DFT results

HSE06 hybrid DFT predicts that a neutral Au monovacancy (V_{Au}) in Au1 Cu1 Si2 Y2 (P6̄m2) (supercell of 24 atoms) has a DOS within ~0.4 eV of EF of 0.269 states/eV per atom.